| crystal | space group | functional | result | lab value |
|---|---|---|---|---|
| Ti₃Ru₆AlGe₂(010) surface | Immm, No. 71 | DFT (r2SCAN) | vacuum work function 4.35 eV | - |
| AgUO2(BO3) | Pbcm | DFT (r2SCAN) | magnetic moment per atom 0.00 μ_B/atom | - |
| GaAlSb₂ | P4̄m2, No. 115 | DFT (r2SCAN) | calculated density 4.84 g/cm^3; energy relative to the most stable decomposition products 3 meV per atom; E_coh 3.13 eV atom⁻¹ | - |
| ZrSiSe (zirconium silicon selenide) | P4/nmm, No. 129 | DFT-PBEsol | calculated density 6.10 g/cm^3; electronic DOS g(EF) 0.13 per eV per atom | density 5.98 g/cm³ (tetragonal, X-ray density) |
| RbNbB₂O₆ | Cmc2₁, No. 36 | DFT (r2SCAN) | calculated density 3.20 g/cm^3; energy relative to the most stable decomposition products 87 meV per atom; E_coh 6.28 eV atom⁻¹ | - |
| BiTeI (bismuth tellurium iodide) | P3m1, No. 156 | r2SCAN+D4 | calculated density 6.57 g/cm^3; energy relative to the most stable decomposition products -31 meV per atom | density 6.91 g/cm³ |
| Li₂WMoAl₄ | P4/mmm, No. 123 | DFT (r2SCAN) | magnetic moment per atom 0.02 μ_B/atom | - |
| AuScW₂N₄(101̄4) surface | R3̄m, No. 166 | DFT (r2SCAN) | vacuum work function 4.67 eV | - |
| Rb₂Ba₄Ti₂O₉ | I4/m, No. 87 | DFT (r2SCAN) | calculated density 4.90 g/cm^3; energy relative to the most stable decomposition products 30 meV per atom; E_coh 5.54 eV atom⁻¹ | - |
| Sc₅Se₆S₂(211) surface | P4₃32, No. 212 | r2SCAN+rVV10 | E_surf 0.58 J/m2 | - |
| ZrIrSi(210) surface | Pnma, No. 62 | DFT-PBEsol | vacuum work function 4.43 eV | - |
| In₂(TeO₃)₃ | P6₃/m, No. 176 | hybrid DFT (HSE06) | ΔEf -1.20 eV atom⁻¹ | - |
| LiCa₇Cu₈O₁₆ | Cm, No. 8 | hybrid DFT (HSE06) | magnetic moment per atom 0.03 μ_B/atom | - |
| Lu3Al3V2O12 | Ia-3d | DFT (r2SCAN) | bulk elastic modulus 187 GPa | - |
| MgZn2-type Mo₂Ni₃Si(0001) surface | - | RPBE | DFT-RPBE adsorption energy E_ads of N -0.60 eV; DFT-RPBE adsorption energy E_ads of O -0.74 eV; RPBE adsorption energy difference E_ads(N) − E_ads(O) 0.13 eV | - |
| CsZnP | P6₃/mmc, No. 194 | DFT (r2SCAN) | calculated density 4.49 g/cm^3; energy relative to the most stable decomposition products -69 meV per atom; E_coh 2.38 eV atom⁻¹ | - |
| Li₂Hf₃N₄(0001) surface | R3̄m, No. 166 | DFT (r2SCAN) | E_surf 0.38 J/m2 | - |
| Hf₂TiSi₄SbSe | Amm2, No. 38 | DFT (r2SCAN) | calculated density 7.65 g/cm^3; energy relative to the most stable decomposition products 27 meV per atom; E_coh 5.28 eV atom⁻¹; electronic DOS g(EF) 0.20 per eV per atom | - |
| LiYS2 | R-3m | r2SCAN+rVV10 | magnetic moment per atom 0.00 μ_B/atom | - |
| CsCdZn₃Ga₃Al₂Te₃Se₉(11̄1) surface | P1, No. 1 | r2SCAN+rVV10 | E_surf 0.57 J/m2 | - |
| SrHg₂In | Fm3̄m, No. 225 | r2SCAN+rVV10 | cell volume per atom 25.9 Å3/atom | - |
| Ba₃CaMgSi₂N₆ | P1̄, No. 2 | DFT (r2SCAN) | ΔEf -1.18 eV atom⁻¹ | - |
| CsMgSiTe₃ | Pbcn, No. 60 | r2SCAN+rVV10 | bulk elastic modulus 16 GPa | - |
| KSbO3-type Bi₃Ir₃O₁₁(100) surface | - | DFT (r2SCAN) | vacuum work function 4.57 eV | - |
| (As4S5)(S8)3 | P1 | r2SCAN+rVV10 | ΔEf -0.02 eV atom⁻¹ | - |
| Ca3(PO4)2 | P21/c | DFT (r2SCAN) | calculated energy gap 5.81 eV | - |
| Ti₃V₂Ru₂ | R3̄m, No. 166 | DFT (r2SCAN) | calculated energy gap 0.00 eV | - |
| TaPt₅Be | P4/mmm, No. 123 | DFT (r2SCAN) | calculated density 18.72 g/cm^3; energy relative to the most stable decomposition products -26 meV per atom; E_coh 6.44 eV atom⁻¹; electronic DOS g(EF) 0.34 per eV per atom | - |
| BaGd₇Sc₈HO₁₅ | Cm, No. 8 | DFT (r2SCAN) | ΔEf -2.88 eV atom⁻¹ | - |
| LiNb₁₂C₉O₆ | C2/m, No. 12 | DFT (r2SCAN) | cell volume per atom 11.6 Å3/atom | - |
| CsNaLiGaAs₂ | Pbcm, No. 57 | HSE06+D3 | calculated minimum direct band gap 1.61 eV; calculated energy gap including spin-orbit interaction 1.53 eV; calculated density 4.59 g/cm^3; energy relative to the most stable decomposition products 29 meV per atom | - |
| Hf₂MnIr | Amm2, No. 38 | DFT (r2SCAN) | calculated density 14.01 g/cm^3; energy relative to the most stable decomposition products 148 meV per atom; E_coh 6.26 eV atom⁻¹; electronic DOS g(EF) 0.80 per eV per atom | - |